DFT results

Within DFT-PBE, alpha-cristobalite SiO2 (space group P41212) is found to have a structural energy difference relative to the P6522 form of -8.66 meV atom⁻¹.